First-principles data

Cu₂HgGeSSe₃ (Cm) by r2SCAN+D3(BJ)-ATM+SOC (remark: doubtful: it includes the strain energy of another functional's geometry) => ΔEf -0.3 eV per atom
Y₃Sc₂AlN₆ (C2/m) by DFT (PBEsol) => ΔEf -1.7 eV per atom
YAu₈Al₂ (C2/m) by SG4 (remark: doubtful: it includes the strain energy of another functional's geometry) => ΔEf -0.4 eV per atom
ordered Si₂.₅Ge₁.₅C (Cm) by r2SCAN meta-GGA => ΔEf 0.2 eV per atom
LaYNiCu (Amm2) by HSE06 hybrid DFT (remark: doubtful: it includes the strain energy of another functional's geometry) => ΔEf -0.3 eV per atom
MgIn₂SnO₆ (R3) by DFT-LDA => ΔEf -2.1 eV per atom
La₂PdPtSi₂ (Pc) by DFT (PBEsol) => ΔEf -1.1 eV per atom
LaCoBC (Cc) by r2SCAN meta-GGA => ΔEf -0.3 eV per atom